First-principles data

Calculations on the reaction CoCp(CO)2* → Co(CO)2* + (Cp)* on Co/Si-terminated CoSi(100) precovered with 1.9 (Cp) per nm² (slab cell with a surface area of 1.56 nm²) with harmonic transition-state theory on rev-vdW-DF2 (remark: this method missed its lab check on clean surfaces' barriers; an adsorbed state may be short-lived; the barrier may be far too high, as the path may not begin at the reactant's lowest pose; may be too fast, as any rise to the separated fragments isn't counted) yield a log10 kf(200 °C) in s⁻¹ of 6.9, a log10 kf(300 °C) in s⁻¹ of 8.2 and a log10 kf(400 °C) in s⁻¹ of 9.0.
With harmonic transition-state theory on r2SCAN+rVV10//rev-vdW-DF2, we obtain for the reaction Al(CH3CH(CH2)CH3)(dmap)* → Al(dmap)* + CH3CH(CH2)CH3* on Al/Cu-terminated η2-CuAl(001) (axes b < c < a) (dmap: 1-dimethylamino-2-propoxide) (remark: the same calculation in rev-vdW-DF2 missed its lab check on barriers) a log10 kf(200 °C) in s⁻¹ of 4.0, a log10 kf(300 °C) in s⁻¹ of 5.5, a log10 kf(400 °C) in s⁻¹ of 6.7 and a base-10 logarithm of the per-site reverse rate constant in s⁻¹ at 300 °C and unit coverages of 4.5.
With harmonic transition-state theory on r2SCAN+rVV10//rev-vdW-DF2, we obtain for the reaction Ru(C2H5)Cp(CO)2* → Ru(C2H4)Cp(CO)2* + H* on Ru(10-15) precovered with 1.8 (Cp) per nm² (slab cell with a surface area of 1.69 nm²) (remark: the same calculation in rev-vdW-DF2 missed its lab check on clean surfaces' barriers; the barrier may be far too high, as the path may not begin at the reactant's lowest pose; may be too fast, as any rise to the separated fragments isn't counted) a log10 kf(200 °C) in s⁻¹ of 2.7, a log10 kf(300 °C) in s⁻¹ of 4.4, a log10 kf(400 °C) in s⁻¹ of 5.6 and a log10 of the reactive sticking probability at 300 °C, assuming no blocking by the layer of 0.0.
Calculations on the reaction chd* → cyclo[CH2CHCHCHCHCH]* + H* on Mo(110) precovered with 3.6 PF3 per nm² (1.12 nm² cell, chd: 1,3-cyclohexadiene) with harmonic transition-state theory on r2SCAN+rVV10//rev-vdW-DF2 (remark: the same calculation in rev-vdW-DF2 missed its lab check on clean surfaces' barriers; may be too fast, as any rise to the separated fragments isn't counted) yield a log10 kf(200 °C) in s⁻¹ of 12.7, a log10 kf(300 °C) in s⁻¹ of 12.9 and a log10 kf(400 °C) in s⁻¹ of 13.0.
With harmonic transition-state theory on RPBE//rev-vdW-DF2, we obtain for the reaction Rh(acac)(CO)2* → Rh(acac)(CO)* + CO* on Rh(211) precovered with 1.7 acac per nm² (1.78 nm² cell, acac: acetylacetonate) (remark: may be too fast, as any rise to the separated fragments isn't counted) a log10 kf(200 °C) in s⁻¹ of -1.2, a log10 kf(300 °C) in s⁻¹ of 1.1 and a log10 kf(400 °C) in s⁻¹ of 2.8.
With harmonic transition-state theory on RPBE//rev-vdW-DF2, we obtain for Ir(CH2CHCH2)(CO)3* dissociation to Ir(CH2CCH2)(CO)3* + H* on CH2CHCH2/Ir(211) with 2.2 CH2CHCH2 species/nm² (slab cell with a surface area of 1.82 nm²) (remark: it may split as it lands; may be too fast, as any rise to the separated fragments isn't counted) a log10 kf(200 °C) in s⁻¹ of 4.2, a log10 kf(300 °C) in s⁻¹ of 5.5 and a log10 kf(400 °C) in s⁻¹ of 6.5.
With harmonic transition-state theory on optB88-vdW//rev-vdW-DF2, we obtain for Ni(PF3)2(ads) → Ni(PF3)(ads) + PF3(ads) on NiAl(100) with Al termination (remark: the same calculation in rev-vdW-DF2 missed its lab check on barriers; the barrier may be far too high, as the top wasn't joined to the reactant; no saddle, as the path falls straight to the products) a log10 kf(200 °C) in s⁻¹ of 7.8, a log10 kf(300 °C) in s⁻¹ of 8.7, a log10 kf(400 °C) in s⁻¹ of 9.4 and a base-10 logarithm of the per-site reverse rate constant in s⁻¹ at 300 °C and unit coverages of -3.6.
Calculations on the dissociation of adsorbed SiH4 into adsorbed SiH3 and H on I-covered, Si-terminated tetragonal MoSi2(112) (6.5 I nm⁻²) (slab cell with a surface area of 1.24 nm²) with harmonic transition-state theory on optB88-vdW//rev-vdW-DF2 (remark: the same calculation in rev-vdW-DF2 missed its lab check on clean surfaces' barriers; the surface itself rearranges; the layer has a lower arrangement that the search missed) yield a log10 kf(200 °C) in s⁻¹ of -3.4, a log10 kf(300 °C) in s⁻¹ of -0.9 and a log10 kf(400 °C) in s⁻¹ of 0.9.
Calculations on the decomposition of surface-bound SiH2I2 to surface-bound SiHI2 and H on Si-terminated CoSi2(111) bearing an EtCp precoverage of 3.4 per nm² (slab cell with a surface area of 1.49 nm²) with harmonic transition-state theory on optB88-vdW//rev-vdW-DF2 (remark: the same calculation in rev-vdW-DF2 missed its lab check on clean surfaces' barriers; the layer has a lower arrangement that the search missed; the barrier may be too low, as DFT didn't follow the whole path) yield a log10 kf(200 °C) in s⁻¹ of -4.0, a log10 kf(300 °C) in s⁻¹ of -1.1, a log10 kf(400 °C) in s⁻¹ of 1.0 and a log10 of the reactive sticking probability at 300 °C, assuming no blocking by the layer of -12.8.
With harmonic transition-state theory on RPBE//rev-vdW-DF2, we obtain for the reaction SiHCl3* → SiCl3* + H* on Ni/Si-terminated NiSi(111) precovered with 1.9 (Cp) per nm² (1.54 nm² cell) (remark: the saddle is mainly another motion than the bond's breaking; may be too fast, as any rise to the separated fragments isn't counted; the reactant is unbound in this method, so this means little) a log10 kf(200 °C) in s⁻¹ of 7.0, a log10 kf(300 °C) in s⁻¹ of 7.8 and a log10 kf(400 °C) in s⁻¹ of 8.4.
With harmonic transition-state theory on RPBE//rev-vdW-DF2, we obtain for the reaction Cu(P(CH3)3)(acac)* → Cu(CH3C(O)CHC(CH2)O)(P(CH3)3)* + H* on Al-terminated θ-CuAl2(001) precovered with 5.5 C2H5 per nm² (1.83 nm² cell, acac: acetylacetonate) (remark: the surface itself rearranges; an adsorbed state may be short-lived; it may split as it lands; the layer rearranges into a higher form than its reference, and a lower one may exist; may be too fast, as any rise to the separated fragments isn't counted; the reactant is unbound in this method, so this means little) a log10 kf(200 °C) in s⁻¹ of -34.6, a log10 kf(300 °C) in s⁻¹ of -27.1 and a log10 kf(400 °C) in s⁻¹ of -21.7.
Calculations on dissociation of adsorbed RuCl4 into RuCl3* and Cl* on Al-terminated RuAl(100) bearing 6.5 CH3 per nm² (slab cell with a surface area of 1.07 nm²) with harmonic transition-state theory on r2SCAN+rVV10//rev-vdW-DF2 (remark: the same calculation in rev-vdW-DF2 missed its lab check on clean surfaces' barriers; the layer rearranges into a higher form than its reference, and a lower one may exist; may be too fast, as any rise to the separated fragments isn't counted; may be bound too weakly, as this method favours another spin) yield a log10 kf(200 °C) in s⁻¹ of 10.3, a log10 kf(300 °C) in s⁻¹ of 10.8, a log10 kf(400 °C) in s⁻¹ of 11.1 and a log10 of the reactive sticking probability at 300 °C, assuming no blocking by the layer of 0.0.
With harmonic transition-state theory on rev-vdW-DF2, we obtain for the reaction SiHCl3* → SiCl3* + H* on Si-terminated IrSi(011) (axes b < a < c) precovered with 3.8 PF3 per nm² (slab cell with a surface area of 1.57 nm²) (remark: this method missed its lab check on clean surfaces' barriers; may be too fast, as any rise to the separated fragments isn't counted) a log10 kf(200 °C) in s⁻¹ of 8.0, a log10 kf(300 °C) in s⁻¹ of 8.6, a log10 kf(400 °C) in s⁻¹ of 9.0 and a log10 of the reactive sticking probability at 300 °C, assuming no blocking by the layer of -4.8.